Compound & Case & Method & Remark & Result \\
\hline
a-InGaZnO (In:Ga:Zn = 2:1:2) & O atom (bonded to 2 Ga and 1 Zn; 2.93 Å from the defect) at interstitial H (charge -1; as a hydroxyl; nearest metals Zn at 2.3 Å, Ga at 2.5 Å, Ga at 2.5 Å, Zn at 2.6 Å and Zn at 2.8 Å) & HSE06 on r2SCAN geometries & such values missed their lab check; a learned potential made the glass; metals trap two of the electrons, and in HSE06 such forms are almost never as stable as charge +1 & NQCC C_Q for ¹⁷O 4.87 MHz \\
non-crystalline InGaZnO4 formed by cooling at 3 kelvin per picosecond & O atom (neighbours Ga at 1.88 Å (which has 4 O), In at 2.19 Å (7 O), In at 2.19 Å (6 O); 3.26 Å from the defect) at an O vacancy holding one H (charge +1; as H on metal; the missing O was bonded to 2 Ga and 1 Zn; nearest metals Ga at 1.7 Å, Zn at 1.8 Å, Ga at 2.1 Å, Zn at 3.6 Å and In at 3.6 Å) & LAK on r2SCAN geometries & such values missed their lab check; a learned potential made the glass; includes a lasting rearrangement of the glass & NQCC C_Q for ¹⁷O 1.79 MHz; quadrupole asymmetry parameter η 0.51 \\
amorphous InGaO_x (In/Ga = 1/2) & O atom (bonded to 1 In and 2 Ga at 1.83 to 2.15 Å), defect-free, melt-quenched sample 2 & r2SCAN with semicore states & such values missed their lab check; a learned potential made the glass & NQCC C_Q for ¹⁷O 6.26 MHz \\
amorphous InGaO_x (In/Ga = 1/1) & O atom (bonded to 1 In and 2 Ga; 2.62 Å from the defect) at interstitial H (charge -1; as H on metal; nearest metals Ga at 1.7 Å, In at 2.0 Å, Ga at 3.3 Å, In at 3.3 Å and In at 3.4 Å) & HSE06 on r2SCAN geometries & such values missed their lab check; a learned potential made the glass; usually not the lowest form at this charge & NQCC C_Q for ¹⁷O 6.63 MHz \\
amorphous In-Zn oxide (In:Zn = 1:1) & O atom (bonded to 2 In and 2 Zn at 2.00 to 2.25 Å), defect-free, quenched sample 4 & LAK on r2SCAN geometries & such values missed their lab check; a learned potential made the glass & NQCC C_Q for ¹⁷O -1.00 MHz \\
amorphous form of In2O3 & O atom (bonded to 4 In; 3.57 Å from the defect) at an O vacancy (charge +2; the missing O was bonded to 3 In; nearest metals In at 2.1 Å, In at 2.5 Å, In at 3.3 Å, In at 3.4 Å and In at 3.5 Å) & DFT-r2SCAN & such values missed their lab check; a learned potential made the glass; includes a lasting rearrangement of the glass & NQCC C_Q for ¹⁷O 1.56 MHz; quadrupole asymmetry parameter η 0.49 \\
a-InGaZnO (In:Ga:Zn = 1:3:6) & O atom (bonded to 1 In, 1 Ga and 1 Zn; 2.86 Å from the defect) at an O vacancy holding one H (charge -1; as H on metal; the missing O was bonded to 1 Ga and 3 Zn; nearest metals Ga at 1.7 Å, Zn at 2.0 Å, Zn at 2.7 Å, Zn at 3.1 Å and Zn at 3.2 Å) & DFT-r2SCAN & such values missed their lab check; a learned potential made the glass; it may ionize in a larger cell; metals trap two of the electrons, and in HSE06 such forms are almost never as stable as charge +1 & NQCC C_Q for ¹⁷O 5.44 MHz; quadrupole asymmetry parameter η 0.53 \\
a-InGaZnO (In:Ga:Zn = 1:1:4) & O atom (bonded to 2 In and 2 Zn at 2.01 to 2.18 Å), defect-free, melt-quenched sample 2 & r2SCAN with semicore states & such values missed their lab check; a learned potential made the glass & NQCC C_Q for ¹⁷O -2.86 MHz \\
a-InGaZnO (In:Ga:Zn = 1:1:2) & O atom (bonded to 1 In and 3 Zn; 2.65 Å from the defect) at interstitial H (charge -1; as a hydroxyl; nearest metals Zn at 2.3 Å, Zn at 2.4 Å, In at 2.5 Å, Zn at 2.8 Å and Zn at 3.1 Å) & DFT-r2SCAN & such values missed their lab check; a learned potential made the glass; metals trap two of the electrons, and in HSE06 such forms are almost never as stable as charge +1 & NQCC C_Q for ¹⁷O -2.42 MHz; quadrupole asymmetry parameter η 0.20 \\
amorphous In-Ga-Zn oxide (In:Ga:Zn = 10:1:1) & O atom (bonded to 2 In and 1 Ga at 1.92 to 2.23 Å), defect-free, quenched sample 3 & LAK on r2SCAN geometries & such values missed their lab check; a learned potential made the glass & NQCC C_Q for ¹⁷O 4.84 MHz \\
a-InGaZnO (In:Ga:Zn = 4:2:3) & O atom (bonded to 4 In; 3.99 Å from the defect) at an O vacancy holding one H (charge -1; as H on metal; the missing O was bonded to 2 In and 1 Ga; nearest metals In at 1.9 Å, In at 2.1 Å, Ga at 2.9 Å, In at 3.1 Å and Ga at 3.2 Å) & DFT-r2SCAN & such values missed their lab check; a learned potential made the glass; it may ionize in a larger cell; metals trap two of the electrons, and in HSE06 such forms are almost never as stable as charge +1; includes a lasting rearrangement of the glass & NQCC C_Q for ¹⁷O -1.44 MHz; quadrupole asymmetry parameter η 0.56 \\
a-InGaZnO (In:Ga:Zn = 5:1:6) & O atom (bonded to 2 In and 1 Zn at 1.95 to 2.09 Å), defect-free, melt-quenched sample 4 & DFT-r2SCAN & such values missed their lab check; a learned potential made the glass & NQCC C_Q for ¹⁷O 4.40 MHz; quadrupole asymmetry parameter η 0.27 \\
amorphous In-Zn oxide (In:Zn = 2:1) & O atom (bonded to 3 In and 1 Zn; to 2 In and 1 Zn without the defect; 2.87 Å from the defect) at an O vacancy (charge +2; the missing O was bonded to 3 In and 1 Zn; nearest metals Zn at 1.9 Å, In at 2.1 Å, In at 2.4 Å, In at 2.9 Å and In at 3.3 Å) & LAK on r2SCAN geometries & such values missed their lab check; a learned potential made the glass; includes a lasting rearrangement of the glass; the sign means little, as η is near 1 & NQCC C_Q for ¹⁷O 1.93 MHz \\
a-InGaZnO (In:Ga:Zn = 2:2:1) & O atom (bonded to 2 In and 2 Ga at 1.92 to 2.28 Å), defect-free, melt-quenched sample 4 & LAK on r2SCAN geometries & such values missed their lab check; a learned potential made the glass; the sign means little, as η is near 1 & NQCC C_Q for ¹⁷O 2.33 MHz \\
a-InGaZnO (In:Ga:Zn = 3:1:2) & O atom (of a hydroxyl; neighbours Zn at 1.94 Å (which has 4 O), In at 2.23 Å (6 O), Ga at 2.33 Å (5 O); H at 0.980 Å; 0.98 Å from the defect) at interstitial H (charge -1; as a hydroxyl; nearest metals Zn at 2.5 Å, Ga at 2.9 Å, In at 2.9 Å, Ga at 2.9 Å and In at 3.0 Å) & DFT-r2SCAN & such values missed their lab check; a learned potential made the glass; it may ionize in a larger cell; metals trap two of the electrons, and in HSE06 such forms are almost never as stable as charge +1 & NQCC C_Q for ¹⁷O -5.39 MHz; quadrupole asymmetry parameter η 0.54 \\
a-InGaZnO (In:Ga:Zn = 1:4:1) & O atom (bonded to 3 Ga; 2.95 Å from the defect) at interstitial H (charge -1; as H on metal; nearest metals Ga at 1.6 Å, Ga at 2.5 Å, In at 2.7 Å, Ga at 2.9 Å and Ga at 3.4 Å) & DFT-r2SCAN & such values missed their lab check; a learned potential made the glass; usually not the lowest form at this charge & NQCC C_Q for ¹⁷O 5.67 MHz; quadrupole asymmetry parameter η 0.26 \\
amorphous GaZnO_x (Ga/Zn = 1/5) & O atom (bonded to 1 Ga and 3 Zn at 1.81 to 2.20 Å), defect-free, melt-quenched sample 1 & LAK on r2SCAN geometries & such values missed their lab check; a learned potential made the glass & NQCC C_Q for ¹⁷O 3.17 MHz \\
amorphous InZnO_x (In/Zn = 1/2) & O atom (bonded to 1 In and 3 Zn; 2.59 Å from the defect) at interstitial H (charge +1; as a hydroxyl; nearest metals Zn at 2.5 Å, Zn at 2.6 Å, In at 2.6 Å, In at 2.6 Å and Zn at 2.8 Å) & DFT-r2SCAN & such values missed their lab check; a learned potential made the glass & NQCC C_Q for ¹⁷O 2.16 MHz; quadrupole asymmetry parameter η 0.82 \\
amorphous GaZnO_x (Ga/Zn = 1/2) & O atom (bonded to 2 Ga and 2 Zn; 3.41 Å from the defect) at an O vacancy (charge +2; the missing O was bonded to 1 Ga and 2 Zn; nearest metals Zn at 2.5 Å, Zn at 2.5 Å, Ga at 2.9 Å, Ga at 3.1 Å and Ga at 3.4 Å) & DFT-r2SCAN & such values missed their lab check; a learned potential made the glass; includes a lasting rearrangement of the glass & NQCC C_Q for ¹⁷O 4.56 MHz; quadrupole asymmetry parameter η 0.27 \\
a-InGaZnO (In:Ga:Zn = 2:1:1) & O atom (bonded to 3 In and 1 Ga at 1.97 to 2.17 Å), defect-free, melt-quenched sample 2 & HSE06 on r2SCAN geometries & such values missed their lab check; a learned potential made the glass & NQCC C_Q for ¹⁷O 2.95 MHz \\
a-InGaZnO (In:Ga:Zn = 3:1:1) & O atom (of a hydroxyl; neighbours Zn at 2.01 Å (which has 4 O), In at 2.13 Å (6 O), In at 2.63 Å (5 O); H at 0.973 Å; 0.97 Å from the defect) at interstitial H (charge -1; as a hydroxyl; nearest metals In at 2.5 Å, Zn at 2.7 Å, In at 2.7 Å, In at 2.8 Å and In at 3.1 Å) & HSE06 on r2SCAN geometries & such values missed their lab check; a learned potential made the glass; it may ionize in a larger cell; metals trap two of the electrons, and in HSE06 such forms are almost never as stable as charge +1; includes a lasting rearrangement of the glass & NQCC C_Q for ¹⁷O -6.67 MHz; quadrupole asymmetry parameter η 0.83 \\
amorphous GaZnO_x (Ga/Zn = 2/1) & O atom (bonded to 3 Ga at 1.85 to 2.01 Å), defect-free, melt-quenched sample 1 & r2SCAN with semicore states & such values missed their lab check; a learned potential made the glass & NQCC C_Q for ¹⁷O 4.84 MHz \\
a-InGaZnO (In:Ga:Zn = 5:1:3) & O atom (bonded to 1 Ga and 2 Zn; 3.26 Å from the defect) at an O vacancy holding one H (charge +1; as H on metal; the missing O was bonded to 2 In and 2 Zn; nearest metals Zn at 1.7 Å, In at 2.5 Å, In at 2.7 Å, Zn at 2.8 Å and Ga at 3.1 Å) & DFT-r2SCAN & such values missed their lab check; a learned potential made the glass; includes a lasting rearrangement of the glass & NQCC C_Q for ¹⁷O 4.76 MHz; quadrupole asymmetry parameter η 0.69 \\
amorphous In-Ga-Zn oxide (In:Ga:Zn = 1:2:1) & O atom (bonded to 2 Ga and 1 Zn; 2.68 Å from the defect) at an O vacancy (charge 0; the missing O was bonded to 1 In and 2 Ga; nearest metals Ga at 1.4 Å, In at 1.7 Å, Ga at 2.9 Å, Zn at 3.3 Å and Ga at 3.4 Å) & LAK on r2SCAN geometries & such values missed their lab check; a learned potential made the glass & NQCC C_Q for ¹⁷O 4.25 MHz \\